Simulation summary

compound	case	theory	Ru-Br distance (center to ligand) [Å]	shortest Ru-C distance (center to ligand) [Å]	longest Ru-C distance (center to ligand) [Å]	Br-Ru-Br angle [degrees]	smallest Br-Ru-C angle [degrees]	largest Br-Ru-C angle [degrees]
gaseous RuBr2(CO)4⁺	doublet, cation of: dibromotetracarbonylruthenium	ωB97X-D3(BJ)	2.514	1.933	2.000	67	87	167